Relaxed structures from a DFT study of the Ga vacancy at the threading edge (a-type) dislocation in GaN (P63mc)

They can include metastable forms and reference structures, such as a clean host or a free molecule. Learned potentials proposed many of the starting structures, and made any amorphous part.

The defect in the dipole's cell (Ga339N340, charge +3, net moment 2 μB), relaxed in r2SCAN:
679
Lattice="27.1075 0 -0.0001 1.6682 27.6389 -0.0003 0 0 10.3674" pbc="T T T"
Ga 19.616 11.136 -0.001
Ga 21.157 13.842 0.012
Ga 16.822 17.032 0.006
Ga 25.491 17.022 0.005
Ga 24.672 22.522 0.003
Ga 17.619 22.55 0.003
Ga 19.446 25.144 0
Ga 22.841 25.124 0
Ga 16.026 25.335 -0.001
N 18.016 8.42 1.945
N 21.159 8.37 1.944
N 24.306 8.426 1.944
N 14.916 8.569 1.944
N 27.415 8.582 1.943
N 3.331 8.809 1.936
N 11.897 8.787 1.938
N 6.139 9.206 1.894
N 9.087 9.184 1.897
N 19.623 11.159 1.938
N 22.695 11.159 1.937
N 16.586 11.314 1.938
N 25.736 11.315 1.937
N 13.594 11.541 1.939
N 1.625 11.55 1.938
N 4.561 11.843 1.926
N 10.663 11.829 1.927
N 7.616 11.956 1.924
N 21.157 13.895 1.938
N 18.163 14.041 1.93
N 24.154 14.035 1.929
N 15.191 14.301 1.939
N 27.13 14.299 1.938
N 3.008 14.538 1.934
N 12.21 14.533 1.935
N 6.066 14.672 1.933
N 9.16 14.671 1.934
N 19.721 16.741 1.895
N 22.593 16.731 1.893
N 16.799 17.05 1.945
N 25.515 17.037 1.943
N 1.417 17.252 1.937
N 13.795 17.26 1.939
N 4.493 17.39 1.938
N 7.612 17.438 1.938
N 10.728 17.394 1.938
N 18.598 19.765 1.875
N 23.71 19.75 1.871
N 26.788 19.945 1.924
N 15.522 19.967 1.927
N 2.826 20.078 1.939
N 12.388 20.097 1.94
N 6.014 20.158 1.942
N 9.21 20.165 1.943
N 19.482 0.173 1.962
N 22.835 0.203 1.962
N 16.127 0.255 1.964
N 26.233 0.339 1.959
N 12.727 0.442 1.964
N 2.537 0.51 1.961
N 9.32 0.633 1.968
N 5.943 0.659 1.967
N 17.837 2.918 1.958
N 21.154 2.89 1.956
N 24.488 2.947 1.957
N 14.495 3.033 1.961
N 0.756 3.082 1.959
N 11.095 3.231 1.967
N 4.173 3.269 1.966
N 7.636 3.439 1.98
N 19.525 5.621 1.952
N 22.792 5.628 1.952
N 16.256 5.697 1.956
N 26.077 5.716 1.954
N 2.296 5.882 1.961
N 12.953 5.853 1.962
N 9.552 6.125 1.976
N 5.71 6.156 1.975
N 21.142 22.273 1.972
N 17.611 22.519 1.972
N 24.681 22.487 1.971
N 14.221 22.731 1.956
N 28.087 22.685 1.954
N 4.312 22.818 1.952
N 10.908 22.848 1.953
N 7.614 22.877 1.952
N 19.453 25.103 1.972
N 22.836 25.081 1.971
N 26.264 25.241 1.962
N 16.03 25.303 1.964
N 2.564 25.414 1.957
N 5.94 25.548 1.958
N 12.638 25.493 1.961
N 9.287 25.581 1.96
Ga 19.49 2.024 2.587
Ga 16.148 2.105 2.588
Ga 22.829 2.051 2.587
Ga 26.2 2.177 2.588
Ga 2.496 2.347 2.591
Ga 12.762 2.287 2.591
Ga 5.927 2.515 2.596
Ga 9.337 2.49 2.596
Ga 21.159 4.729 2.587
Ga 17.876 4.758 2.587
Ga 24.45 4.783 2.587
Ga 0.666 4.913 2.589
Ga 14.575 4.87 2.589
Ga 4.056 5.099 2.595
Ga 11.203 5.065 2.596
Ga 7.645 5.294 2.636
Ga 16.42 7.531 2.589
Ga 19.573 7.456 2.589
Ga 22.747 7.462 2.588
Ga 25.908 7.548 2.588
Ga 1.908 7.698 2.588
Ga 13.322 7.674 2.589
Ga 4.914 7.901 2.587
Ga 10.313 7.879 2.589
Ga 18.062 10.249 2.591
Ga 21.159 10.195 2.591
Ga 24.259 10.254 2.59
Ga 15.019 10.409 2.589
Ga 27.308 10.419 2.588
Ga 12.029 10.633 2.589
Ga 3.193 10.651 2.588
Ga 6.112 11 2.592
Ga 9.111 10.984 2.593
Ga 19.618 12.971 2.594
Ga 22.696 12.97 2.594
Ga 16.599 13.146 2.587
Ga 25.721 13.146 2.586
Ga 1.593 13.397 2.586
Ga 13.624 13.39 2.587
Ga 4.571 13.662 2.59
Ga 10.65 13.651 2.59
Ga 7.613 13.765 2.591
Ga 21.154 15.685 2.589
Ga 24.153 15.845 2.584
Ga 18.16 15.853 2.585
Ga 15.218 16.146 2.589
Ga 27.1 16.142 2.588
Ga 2.996 16.371 2.586
Ga 12.22 16.368 2.587
Ga 6.064 16.499 2.587
Ga 9.158 16.498 2.587
Ga 19.733 18.477 2.634
Ga 22.576 18.464 2.632
Ga 16.954 18.899 2.562
Ga 25.354 18.884 2.56
Ga 1.302 19.09 2.577
Ga 13.906 19.099 2.578
Ga 4.443 19.224 2.581
Ga 10.778 19.228 2.582
Ga 7.613 19.271 2.582
Ga 19.267 21.506 2.609
Ga 23.021 21.483 2.613
Ga 15.839 21.787 2.58
Ga 26.46 21.76 2.579
Ga 2.686 21.908 2.581
Ga 12.526 21.93 2.582
Ga 5.978 21.992 2.582
Ga 9.251 22 2.583
Ga 21.142 24.182 2.579
Ga 24.593 24.333 2.583
Ga 17.693 24.368 2.584
Ga 28.011 24.519 2.584
Ga 14.289 24.572 2.585
Ga 4.281 24.655 2.584
Ga 7.618 24.717 2.585
Ga 10.941 24.689 2.585
Ga 19.463 26.975 2.587
Ga 22.828 26.951 2.587
Ga 26.23 27.084 2.587
Ga 16.06 27.152 2.588
Ga 2.533 27.25 2.587
Ga 12.658 27.341 2.588
Ga 5.932 27.393 2.588
Ga 9.294 27.43 2.589
Ga 7.606 8.445 2.717
N 21.159 19.707 3.024
N 22.832 2.081 4.549
N 26.205 2.215 4.549
N 21.159 4.749 4.544
N 17.875 4.778 4.546
N 24.452 4.808 4.544
N 0.667 4.943 4.548
N 14.572 4.896 4.55
N 16.419 7.532 4.535
N 19.573 7.462 4.536
N 22.748 7.469 4.535
N 25.909 7.551 4.534
N 1.906 7.694 4.529
N 13.323 7.668 4.531
N 4.904 7.889 4.521
N 10.32 7.867 4.524
N 7.604 8.165 4.513
N 18.052 10.239 4.531
N 21.159 10.192 4.531
N 24.268 10.245 4.531
N 15.002 10.387 4.531
N 27.325 10.399 4.529
N 3.211 10.63 4.529
N 12.011 10.61 4.531
N 9.092 10.937 4.512
N 6.13 10.954 4.51
N 19.608 12.955 4.527
N 22.706 12.955 4.527
N 16.57 13.111 4.525
N 25.75 13.113 4.524
N 1.614 13.371 4.529
N 13.602 13.362 4.531
N 4.589 13.633 4.523
N 10.631 13.621 4.524
N 7.612 13.738 4.521
N 21.153 15.656 4.515
N 18.118 15.797 4.516
N 24.194 15.791 4.514
N 15.202 16.119 4.531
N 27.116 16.116 4.53
N 3.01 16.348 4.529
N 12.206 16.344 4.53
N 6.07 16.481 4.528
N 9.153 16.479 4.528
N 22.717 18.35 4.534
N 19.588 18.36 4.537
N 16.904 18.877 4.514
N 25.403 18.862 4.512
N 1.323 19.075 4.531
N 13.886 19.083 4.532
N 4.45 19.217 4.533
N 10.77 19.22 4.534
N 7.613 19.266 4.534
N 2.688 21.921 4.545
N 12.526 21.939 4.546
N 5.979 22.004 4.543
N 9.251 22.011 4.543
N 28.014 24.553 4.549
N 4.283 24.684 4.548
N 7.62 24.741 4.548
N 10.94 24.713 4.549
N 19.489 2.049 4.551
N 16.143 2.135 4.552
N 12.753 2.325 4.557
N 2.502 2.388 4.555
N 5.931 2.547 4.566
N 9.331 2.523 4.567
N 4.061 5.137 4.56
N 11.197 5.102 4.561
N 7.638 5.32 4.596
N 19.213 21.521 4.591
N 23.077 21.502 4.593
N 15.83 21.791 4.555
N 26.468 21.767 4.553
N 21.139 24.195 4.559
N 17.684 24.407 4.555
N 24.599 24.374 4.553
N 14.284 24.6 4.552
N 19.457 27 4.557
N 22.83 26.976 4.556
N 26.236 27.124 4.551
N 16.052 27.189 4.555
N 2.538 27.29 4.551
N 5.937 27.426 4.554
N 12.651 27.374 4.556
N 9.293 27.459 4.556
Ga 21.157 19.314 5.019
Ga 19.481 0.202 5.18
Ga 22.841 0.238 5.179
Ga 16.119 0.288 5.18
Ga 26.239 0.378 5.179
Ga 2.541 0.544 5.18
Ga 12.719 0.475 5.181
Ga 5.943 0.679 5.18
Ga 9.316 0.654 5.181
Ga 17.837 2.938 5.178
Ga 21.156 2.911 5.178
Ga 24.49 2.972 5.177
Ga 0.756 3.11 5.178
Ga 14.493 3.056 5.178
Ga 4.173 3.295 5.179
Ga 11.092 3.256 5.179
Ga 7.634 3.439 5.182
Ga 19.528 5.627 5.177
Ga 22.791 5.636 5.176
Ga 16.262 5.7 5.176
Ga 26.072 5.723 5.175
Ga 2.287 5.882 5.173
Ga 12.961 5.851 5.174
Ga 9.547 6.122 5.174
Ga 5.714 6.154 5.173
Ga 18.017 8.407 5.179
Ga 21.159 8.361 5.179
Ga 24.305 8.414 5.178
Ga 14.92 8.549 5.18
Ga 27.411 8.563 5.179
Ga 3.32 8.791 5.18
Ga 11.907 8.767 5.182
Ga 9.057 9.142 5.173
Ga 6.165 9.165 5.171
Ga 19.617 11.135 5.183
Ga 22.7 11.135 5.183
Ga 16.571 11.282 5.181
Ga 25.751 11.285 5.18
Ga 1.633 11.529 5.178
Ga 13.585 11.518 5.179
Ga 4.576 11.825 5.178
Ga 10.646 11.809 5.179
Ga 7.615 11.945 5.18
Ga 21.157 13.851 5.181
Ga 18.127 13.987 5.185
Ga 24.189 13.982 5.184
Ga 15.168 14.272 5.178
Ga 27.152 14.272 5.177
Ga 3.026 14.521 5.179
Ga 12.191 14.516 5.18
Ga 6.072 14.667 5.18
Ga 9.152 14.664 5.181
Ga 19.67 16.607 5.225
Ga 22.641 16.599 5.223
Ga 16.772 17.026 5.17
Ga 25.542 17.014 5.168
Ga 1.437 17.24 5.179
Ga 13.774 17.245 5.18
Ga 4.502 17.387 5.179
Ga 7.612 17.439 5.179
Ga 10.717 17.39 5.18
Ga 18.475 19.767 5.214
Ga 23.833 19.752 5.213
Ga 26.832 19.949 5.183
Ga 15.477 19.969 5.185
Ga 2.843 20.088 5.179
Ga 12.37 20.104 5.18
Ga 6.018 20.169 5.178
Ga 9.205 20.175 5.178
Ga 21.134 22.353 5.236
Ga 24.715 22.548 5.19
Ga 17.576 22.577 5.189
Ga 28.099 22.723 5.18
Ga 4.318 22.846 5.178
Ga 14.208 22.763 5.181
Ga 7.615 22.9 5.177
Ga 10.903 22.872 5.178
Ga 19.438 25.145 5.183
Ga 22.848 25.123 5.183
Ga 16.017 25.345 5.182
Ga 26.275 25.287 5.182
Ga 2.571 25.452 5.18
Ga 12.63 25.523 5.18
Ga 5.944 25.577 5.178
Ga 9.285 25.605 5.179
N 21.16 19.542 6.854
N 19.482 0.178 7.146
N 22.838 0.209 7.145
N 16.123 0.261 7.147
N 26.235 0.342 7.143
N 12.725 0.444 7.148
N 2.537 0.51 7.145
N 17.836 2.92 7.142
N 21.155 2.892 7.14
N 24.49 2.949 7.14
N 14.493 3.035 7.145
N 0.757 3.083 7.143
N 4.173 3.269 7.149
N 19.525 5.622 7.136
N 22.792 5.628 7.136
N 16.255 5.698 7.139
N 26.078 5.716 7.138
N 2.296 5.881 7.145
N 12.952 5.853 7.146
N 18.015 8.419 7.128
N 21.159 8.369 7.128
N 24.306 8.425 7.127
N 14.915 8.568 7.129
N 27.416 8.58 7.127
N 3.331 8.808 7.119
N 11.896 8.786 7.122
N 6.139 9.205 7.077
N 9.086 9.183 7.08
N 19.622 11.156 7.121
N 22.695 11.156 7.121
N 16.583 11.31 7.124
N 25.739 11.311 7.123
N 1.626 11.549 7.122
N 13.593 11.54 7.123
N 4.561 11.842 7.109
N 10.662 11.828 7.111
N 7.616 11.956 7.108
N 21.157 13.886 7.106
N 18.155 14.033 7.121
N 24.162 14.027 7.12
N 15.188 14.296 7.123
N 27.132 14.294 7.121
N 3.009 14.536 7.118
N 12.209 14.532 7.119
N 6.066 14.672 7.117
N 9.16 14.67 7.118
N 19.703 16.706 7.132
N 22.611 16.696 7.13
N 16.79 17.046 7.116
N 25.525 17.033 7.114
N 1.422 17.252 7.121
N 13.789 17.259 7.123
N 4.494 17.39 7.122
N 7.612 17.438 7.122
N 10.726 17.394 7.123
N 18.513 19.786 7.15
N 23.798 19.769 7.148
N 26.8 19.938 7.133
N 15.51 19.961 7.135
N 2.831 20.078 7.129
N 12.383 20.096 7.13
N 6.015 20.158 7.129
N 9.208 20.165 7.129
N 14.22 22.732 7.142
N 28.088 22.686 7.14
N 4.313 22.819 7.136
N 10.907 22.849 7.138
N 7.614 22.878 7.136
N 26.268 25.247 7.146
N 16.027 25.309 7.148
N 2.564 25.414 7.142
N 5.94 25.549 7.142
N 12.637 25.494 7.145
N 9.287 25.581 7.144
N 9.32 0.633 7.152
N 5.943 0.659 7.151
N 11.094 3.232 7.151
N 7.636 3.439 7.164
N 9.552 6.125 7.16
N 5.71 6.156 7.159
N 21.139 22.35 7.184
N 17.597 22.54 7.151
N 24.695 22.51 7.15
N 19.445 25.121 7.153
N 22.843 25.098 7.153
Ga 19.823 18.525 7.701
Ga 22.487 18.511 7.7
Ga 23.021 21.529 7.747
Ga 19.49 2.028 7.771
Ga 16.146 2.109 7.772
Ga 22.83 2.055 7.771
Ga 26.201 2.178 7.772
Ga 2.496 2.347 7.775
Ga 12.761 2.288 7.776
Ga 5.927 2.515 7.78
Ga 9.337 2.49 7.78
Ga 21.159 4.73 7.771
Ga 17.875 4.759 7.771
Ga 24.451 4.785 7.771
Ga 0.666 4.913 7.773
Ga 14.574 4.872 7.773
Ga 4.057 5.099 7.78
Ga 11.203 5.066 7.781
Ga 7.644 5.294 7.82
Ga 16.42 7.531 7.773
Ga 19.573 7.456 7.773
Ga 22.747 7.462 7.772
Ga 25.908 7.548 7.772
Ga 1.908 7.697 7.773
Ga 13.322 7.674 7.774
Ga 4.915 7.901 7.771
Ga 10.312 7.879 7.774
Ga 18.061 10.248 7.775
Ga 21.159 10.194 7.775
Ga 24.259 10.253 7.774
Ga 15.017 10.407 7.775
Ga 27.31 10.418 7.774
Ga 12.028 10.632 7.773
Ga 3.194 10.65 7.772
Ga 6.112 10.999 7.776
Ga 9.111 10.984 7.777
Ga 19.62 12.969 7.776
Ga 22.695 12.969 7.776
Ga 16.595 13.141 7.775
Ga 25.725 13.141 7.774
Ga 1.595 13.396 7.77
Ga 13.622 13.389 7.771
Ga 4.572 13.661 7.774
Ga 10.649 13.65 7.774
Ga 7.613 13.765 7.775
Ga 21.154 15.664 7.791
Ga 18.142 15.848 7.78
Ga 24.172 15.839 7.78
Ga 15.215 16.144 7.768
Ga 27.103 16.139 7.767
Ga 2.998 16.369 7.771
Ga 12.218 16.367 7.772
Ga 6.065 16.498 7.772
Ga 9.158 16.497 7.772
Ga 16.941 18.873 7.795
Ga 25.368 18.856 7.795
Ga 1.309 19.085 7.774
Ga 13.9 19.095 7.775
Ga 4.445 19.222 7.77
Ga 10.776 19.227 7.771
Ga 7.613 19.271 7.769
Ga 19.264 21.551 7.75
Ga 15.841 21.786 7.767
Ga 26.457 21.759 7.766
Ga 2.686 21.909 7.766
Ga 12.527 21.93 7.768
Ga 5.978 21.993 7.767
Ga 9.251 22.001 7.768
Ga 21.141 24.224 7.779
Ga 24.596 24.348 7.775
Ga 17.689 24.383 7.775
Ga 28.011 24.52 7.77
Ga 14.289 24.573 7.771
Ga 4.281 24.656 7.769
Ga 7.618 24.717 7.77
Ga 10.941 24.689 7.77
Ga 19.458 26.986 7.772
Ga 22.832 26.962 7.771
Ga 26.233 27.089 7.772
Ga 16.058 27.156 7.773
Ga 2.533 27.251 7.772
Ga 12.657 27.342 7.773
Ga 5.932 27.393 7.772
Ga 9.293 27.43 7.773
Ga 7.606 8.444 7.902
N 20.355 18.481 9.634
N 21.953 18.474 9.633
N 16.142 2.136 9.737
N 19.489 2.051 9.735
N 22.833 2.081 9.734
N 26.205 2.213 9.734
N 12.754 2.322 9.741
N 2.501 2.386 9.739
N 5.931 2.546 9.75
N 17.875 4.779 9.73
N 21.16 4.75 9.728
N 24.453 4.809 9.728
N 0.667 4.943 9.731
N 14.572 4.896 9.733
N 4.06 5.137 9.744
N 11.197 5.102 9.745
N 16.42 7.533 9.719
N 19.572 7.463 9.72
N 22.748 7.47 9.719
N 25.909 7.553 9.717
N 1.903 7.697 9.713
N 13.326 7.672 9.716
N 4.902 7.891 9.705
N 10.323 7.869 9.708
N 7.604 8.167 9.699
N 18.052 10.241 9.715
N 21.159 10.192 9.716
N 24.268 10.247 9.714
N 15.009 10.397 9.716
N 27.317 10.409 9.715
N 3.207 10.634 9.713
N 12.015 10.614 9.715
N 9.093 10.939 9.697
N 6.128 10.957 9.694
N 19.611 12.953 9.71
N 22.703 12.953 9.709
N 16.594 13.138 9.714
N 25.725 13.14 9.713
N 1.602 13.379 9.714
N 13.614 13.37 9.715
N 4.583 13.637 9.707
N 10.636 13.625 9.709
N 7.612 13.741 9.705
N 21.153 15.61 9.701
N 18.189 15.863 9.709
N 24.122 15.856 9.708
N 15.244 16.135 9.715
N 27.073 16.133 9.714
N 2.989 16.354 9.714
N 12.226 16.35 9.715
N 6.064 16.484 9.713
N 9.159 16.482 9.713
N 25.125 18.85 9.73
N 17.182 18.863 9.731
N 1.227 19.076 9.725
N 13.982 19.083 9.726
N 4.42 19.218 9.721
N 10.801 19.221 9.722
N 7.613 19.267 9.721
N 22.983 21.547 9.726
N 19.303 21.563 9.729
N 15.872 21.781 9.735
N 26.426 21.757 9.733
N 2.671 21.915 9.729
N 12.543 21.933 9.73
N 5.975 22.001 9.727
N 9.256 22.008 9.727
N 17.696 24.396 9.745
N 24.588 24.363 9.744
N 28.005 24.541 9.735
N 14.293 24.589 9.737
N 4.28 24.678 9.733
N 7.62 24.737 9.732
N 10.943 24.707 9.734
N 19.456 27.004 9.742
N 22.832 26.981 9.741
N 26.234 27.118 9.736
N 16.054 27.184 9.74
N 2.536 27.285 9.735
N 5.936 27.423 9.738
N 12.653 27.369 9.74
N 9.294 27.456 9.74
N 9.331 2.521 9.751
N 7.638 5.32 9.78
N 21.14 24.216 9.757
Ga 19.763 16.714 10.339
Ga 22.549 16.707 10.338
Ga 23.407 19.743 10.332
Ga 18.896 19.756 10.334
Ga 19.481 0.203 10.363
Ga 22.841 0.237 10.363
Ga 16.12 0.287 10.364
Ga 26.237 0.375 10.363
Ga 2.539 0.541 10.363
Ga 12.721 0.472 10.365
Ga 5.943 0.676 10.364
Ga 9.318 0.651 10.364
Ga 17.837 2.939 10.362
Ga 21.156 2.911 10.361
Ga 24.49 2.972 10.361
Ga 0.755 3.109 10.362
Ga 14.493 3.056 10.362
Ga 4.172 3.294 10.362
Ga 11.092 3.255 10.363
Ga 7.634 3.439 10.365
Ga 19.527 5.628 10.36
Ga 22.791 5.636 10.36
Ga 16.262 5.701 10.36
Ga 26.072 5.724 10.359
Ga 2.286 5.884 10.357
Ga 12.962 5.853 10.358
Ga 9.548 6.123 10.358
Ga 5.713 6.155 10.357
Ga 18.017 8.409 10.363
Ga 21.159 8.362 10.363
Ga 24.305 8.416 10.362
Ga 14.923 8.555 10.364
Ga 27.407 8.569 10.363
Ga 3.318 8.793 10.364
Ga 11.909 8.769 10.365
Ga 9.058 9.143 10.356
Ga 6.164 9.165 10.355
Ga 22.701 11.136 10.366
Ga 16.58 11.298 10.364
Ga 25.742 11.301 10.363
Ga 1.629 11.534 10.362
Ga 13.589 11.524 10.363
Ga 4.574 11.827 10.362
Ga 10.648 11.811 10.363
Ga 7.615 11.947 10.364
Ga 18.16 14.025 10.364
Ga 24.156 14.021 10.363
Ga 15.182 14.283 10.363
Ga 27.138 14.283 10.362
Ga 3.019 14.525 10.364
Ga 12.198 14.519 10.364
Ga 6.07 14.669 10.364
Ga 9.154 14.666 10.365
Ga 1.407 17.241 10.364
Ga 13.804 17.246 10.365
Ga 4.491 17.387 10.364
Ga 7.612 17.439 10.363
Ga 10.729 17.39 10.364
Ga 15.632 19.948 10.354
Ga 26.676 19.928 10.353
Ga 2.791 20.081 10.36
Ga 12.423 20.096 10.361
Ga 6.006 20.166 10.361
Ga 9.218 20.172 10.361
Ga 21.143 22.327 10.358
Ga 14.231 22.746 10.363
Ga 28.076 22.705 10.362
Ga 4.309 22.838 10.361
Ga 7.615 22.895 10.361
Ga 10.912 22.864 10.361
Ga 26.267 25.278 10.366
Ga 2.565 25.445 10.363
Ga 12.636 25.516 10.363
Ga 5.942 25.572 10.362
Ga 9.287 25.601 10.363
